Computed values

A Co-for-Al substitution (CoAl) in sapphire (aluminum oxide) (charge -1, spin 3/2, about C3 symmetry, nucleus: O with 3 Al at 1.81 to 1.92 Å and 1 Co at 1.97 Å, 1.97 Å from the atom with the most spin, mean of 3 alike) was studied in r2SCAN on HSE06 geometries, where its C_Q(¹⁷O) equals 1.98 MHz and its integrated spin magnetization in the atom's Voronoi volume equals 0.057 electrons.

A Ti-for-Zr substitution adjacent to a F-for-O substitution (TiZr–FO) in monoclinic zirconium dioxide (#14) (charge 0, spin 1/2, on the O site with 3 Zr at a mean 2.09 Å, about C1 symmetry, nucleus: O with 2 Zr at 2.05 to 2.06 Å and 1 Ti at 2.08 Å, 2.08 Å from the atom with the most spin) was studied in r2SCAN on HSE06 geometries, where its C_Q(¹⁷O) equals 0.73 MHz and its integrated spin magnetization in the atom's Voronoi volume equals -0.004 electrons.

A Si-for-Hf substitution adjacent to a Mg-for-Hf substitution (SiHf–MgHf) in ferroelectric orthorhombic hafnia (charge -1, spin 1/2, about C1 symmetry, nucleus: O with 1 Mg at 2.03 Å and 2 Hf at 2.04 to 2.11 Å, 2.98 Å from the atom with the most spin) was studied in r2SCAN on HSE06 geometries (remark: this charge is never the stable one; the electron may be partly the host's own), where its C_Q(¹⁷O) equals 1.29 MHz and its integrated spin magnetization in the atom's Voronoi volume equals 0.025 electrons.

An Y-for-Ge substitution adjacent to an Y-for-Ge substitution (YGe–YGe) in quartz-type germania (charge -1, spin 1/2, about C1 symmetry, nucleus: O with 2 Ge at 1.77 to 1.93 Å and 1 Y at 2.37 Å, part of the defect, 2.42 Å from the atom with the most spin) was studied in PBEsol on HSE06 geometries (remark: this charge is never the stable one; the sign means little, as η is near 1), where its C_Q(¹⁷O) equals -5.43 MHz.

Within r2SCAN on HSE06 geometries, a Zr-for-La substitution (ZrLa) in A-lanthana (charge 0, spin 1/2, about Cs symmetry, nucleus: O with 1 Zr at 2.15 Å and 3 La at 2.32 to 2.37 Å, 2.15 Å from the atom with the most spin) (remark: this charge is never the stable one; the sign means little, as η is near 1) is found to have a C_Q(¹⁷O) of -1.17 MHz.

Within r2SCAN on HSE06 geometries, Al on Hf's site next to Al on Hf's site in HfZrO4 (Pc) (polar orthorhombic phase, Hf and Zr in alternate (001) planes, charge -1, spin 1/2, about C1 symmetry, nucleus: O with 1 Al at 1.86 Å and 1 Zr at 2.22 Å, with the most spin) (remark: this charge is never the stable one) is found to have a C_Q(¹⁷O) of -11.0 MHz and an integrated spin magnetization in the atom's Voronoi volume of 0.683 electrons.

An Ag-for-Ti substitution (AgTi) in tetragonal STO (charge 0, spin 1/2, about C1 symmetry, nucleus: O with 1 Ag at 1.97 Å, 1 Ti at 2.02 Å and 3 Sr at 2.59 to 2.83 Å, 1.97 Å from the atom with the most spin) was studied in r2SCAN on HSE06 geometries (remark: this charge is never the stable one; some of the distortion may be the host's own), where its C_Q(¹⁷O) equals -9.13 MHz and its integrated spin magnetization in the atom's Voronoi volume equals 0.035 electrons.

Li on Zn's site next to W on In's site in InGaZnO4 (P2/m) (Ga and Zn ordered in rows, charge +1, spin 1/2, on the In site with 6 O at a mean 2.19 Å, about C1 symmetry, nucleus: O with 1 W at 2.04 Å, 1 Zn at 2.05 Å and 2 In at 2.19 to 2.24 Å, 2.04 Å from the atom with the most spin) was studied in r2SCAN on HSE06 geometries (remark: sensitive to the k-mesh), where its C_Q(¹⁷O) equals -1.00 MHz and its integrated spin magnetization in the atom's Voronoi volume equals 0.043 electrons.